First-principles data

[r2SCAN+rVV10] triclinic C₂₂H₂₆Cd₂N₈O₁₈ in P1̄: average QTAIM charge of Cd = 1.39 e, average QTAIM charge of C = 0.57 e, average QTAIM charge of O = -1.09 e, average QTAIM charge of N = -0.65 e, average QTAIM charge of H = 0.37 e
[r2SCAN+rVV10] monoclinic Cs₂TlPbBr₆ (cesium thallium lead bromide) in P2₁/c: average QTAIM charge of Cs = 0.87 e, average QTAIM charge of Tl = 0.86 e, average QTAIM charge of Pb = 1.19 e, average QTAIM charge of Br = -0.63 e
[r2SCAN meta-GGA] Zr4FeGa in P4/mcc: average QTAIM charge of Zr = 0.76 e, average QTAIM charge of Fe = -1.56 e, average QTAIM charge of Ga = -1.48 e
[r2SCAN meta-GGA] CaMg2Rh2 in P4/mbm: average QTAIM charge of Ca = 1.23 e, average QTAIM charge of Mg = 1.51 e, average QTAIM charge of Rh = -2.13 e
[r2SCAN+rVV10] monoclinic BiBa₆Po₂I₃ in C2/m: average QTAIM charge of Ba = 1.28 e, average QTAIM charge of Bi = -1.88 e, average QTAIM charge of Po = -1.46 e, average QTAIM charge of I = -0.95 e
[r2SCAN+rVV10] rhombohedral PaHSeI in R3m: average QTAIM charge of Pa = 2.05 e, average QTAIM charge of H = -0.57 e, average QTAIM charge of Se = -0.97 e, average QTAIM charge of I = -0.51 e
[r2SCAN+rVV10] triclinic C₁₂H₁₂O₃SeW in P1̄: average QTAIM charge of W = 1.64 e, average QTAIM charge of H = 0.07 e, average QTAIM charge of C = 0.11 e, average QTAIM charge of O = -1.20 e, average QTAIM charge of Se = -0.25 e
[r2SCAN meta-GGA] monoclinic intermetallic PdCu₄Au in P2₁/m: average QTAIM charge of Pd = -0.26 e, average QTAIM charge of Cu = 0.19 e, average QTAIM charge of Au = -0.51 e
[r2SCAN meta-GGA] orthorhombic Y₂TeO₆ in P2₁2₁2₁: average QTAIM charge of Y = 2.30 e, average QTAIM charge of Te = 3.44 e, average QTAIM charge of O = -1.34 e
[r2SCAN meta-GGA] tetragonal intermetallic Nd₂Ni₂Cd in P4/mbm: average QTAIM charge of Nd = 1.31 e, average QTAIM charge of Ni = -0.99 e, average QTAIM charge of Cd = -0.63 e
[r2SCAN meta-GGA] cubic MgFe₂₂B₆ (magnesium iron boride) in Fm3̄m: average QTAIM charge of Mg = 1.58 e, average QTAIM charge of Fe = 0.20 e, average QTAIM charge of B = -0.98 e
[r2SCAN+rVV10] monoclinic NiSbTe₃ in C2/m: average QTAIM charge of Ni = 0.10 e, average QTAIM charge of Sb = 0.34 e, average QTAIM charge of Te = -0.15 e
[r2SCAN meta-GGA] orthorhombic intermetallic TiRhIr₄ in Cmmm: average QTAIM charge of Ti = 1.62 e, average QTAIM charge of Rh = -0.27 e, average QTAIM charge of Ir = -0.34 e
[r2SCAN meta-GGA] tetragonal La₂Mn₃FeGe₄ (lanthanum manganese iron germanide) in P4̄m2: average QTAIM charge of La = 1.51 e, average QTAIM charge of Mn = 0.47 e, average QTAIM charge of Fe = 0.07 e, average QTAIM charge of Ge = -1.12 e
[r2SCAN+rVV10] monoclinic C₆H₄N₄S₃ in P2₁/c: average QTAIM charge of C = 0.43 e, average QTAIM charge of H = 0.16 e, average QTAIM charge of N = -1.02 e, average QTAIM charge of S = 0.30 e
[r2SCAN+rVV10] TlCuHgSe2 in P2/c: average QTAIM charge of Tl = 0.58 e, average QTAIM charge of Cu = 0.32 e, average QTAIM charge of Hg = 0.34 e, average QTAIM charge of Se = -0.62 e
[r2SCAN meta-GGA] CaZr(PO4)2 in C2/m: average QTAIM charge of Ca = 1.70 e, average QTAIM charge of Zr = 2.80 e, average QTAIM charge of P = 3.89 e, average QTAIM charge of O = -1.53 e
[r2SCAN meta-GGA] orthorhombic CoPd₂Se₂ (cobalt palladium selenide) in Ibam: average QTAIM charge of Co = 0.37 e, average QTAIM charge of Pd = 0.10 e, average QTAIM charge of Se = -0.28 e
[r2SCAN meta-GGA] cubic CaSnB₁₂ (calcium tin boride) in Fm3̄m: average QTAIM charge of Ca = 1.58 e, average QTAIM charge of Sn = 1.24 e, average QTAIM charge of B = -0.24 e
[r2SCAN meta-GGA] orthorhombic intermetallic PtAu₁₄Zn in Amm2: average QTAIM charge of Pt = -0.24 e, average QTAIM charge of Au = -0.03 e, average QTAIM charge of Zn = 0.72 e
[r2SCAN meta-GGA] trigonal intermetallic Y₂VGa₆ in P3̄m1: average QTAIM charge of Y = 1.59 e, average QTAIM charge of V = 0.64 e, average QTAIM charge of Ga = -0.64 e
[r2SCAN+rVV10] monoclinic TlUSe₃ (thallium uranium selenide) in C2/m: average QTAIM charge of Tl = 0.60 e, average QTAIM charge of U = 1.98 e, average QTAIM charge of Se = -0.86 e
[r2SCAN meta-GGA] Zn3SnF8 in Cm: average QTAIM charge of Zn = 1.51 e, average QTAIM charge of Sn = 1.63 e, average QTAIM charge of F = -0.77 e
[r2SCAN meta-GGA] monoclinic Ti₄Mo₂Ga₃C₃ (titanium molybdenum gallium carbide) in C2/c: average QTAIM charge of Ti = 1.50 e, average QTAIM charge of Mo = 0.79 e, average QTAIM charge of Ga = -0.72 e, average QTAIM charge of C = -1.81 e
[r2SCAN meta-GGA] orthorhombic Ba₂Nb₂O₇ (barium niobium oxide) in Cmc2₁: average QTAIM charge of Ba = 1.62 e, average QTAIM charge of Nb = 2.79 e, average QTAIM charge of O = -1.26 e
[r2SCAN meta-GGA] hexagonal Mg₂IrSi (magnesium iridium silicide) in P6₃/mmc: average QTAIM charge of Mg = 1.56 e, average QTAIM charge of Ir = -3.45 e, average QTAIM charge of Si = 0.32 e
[r2SCAN meta-GGA] trigonal TiNbC (titanium niobium carbide) in P3m1: average QTAIM charge of Ti = 1.33 e, average QTAIM charge of Nb = 0.62 e, average QTAIM charge of C = -1.95 e
[r2SCAN meta-GGA] orthorhombic BaYSi₄ (barium yttrium silicide) in Pbam: average QTAIM charge of Ba = 1.22 e, average QTAIM charge of Y = 1.52 e, average QTAIM charge of Si = -0.68 e
[r2SCAN meta-GGA] tetragonal In₂Ag₂ScYLi₂ in P4̄m2: average QTAIM charge of Li = 0.84 e, average QTAIM charge of Y = 1.52 e, average QTAIM charge of Sc = 1.43 e, average QTAIM charge of Ag = -1.38 e, average QTAIM charge of In = -0.93 e
[r2SCAN meta-GGA] orthorhombic intermetallic Mg₆AlBi in Amm2: average QTAIM charge of Al = -2.28 e, average QTAIM charge of Bi = -2.30 e
[r2SCAN meta-GGA] tetragonal EuGdP₂O₈ in I4̄m2: average QTAIM charge of Eu = 2.22 e, average QTAIM charge of Gd = 2.29 e, average QTAIM charge of P = 3.88 e, average QTAIM charge of O = -1.53 e
[r2SCAN meta-GGA] K3ErV2O8 in P-3m1: average QTAIM charge of K = 0.87 e, average QTAIM charge of Er = 2.24 e, average QTAIM charge of V = 2.24 e, average QTAIM charge of O = -1.17 e